Formula & Symmetry & Functional & Remark & Energy of mixing from K and Li in the Im-3m structure [meV/atom] \\
\hline
K3Li & Fm-3m & WC & doubtful: it includes the strain energy of another functional's geometry & 96.08 \\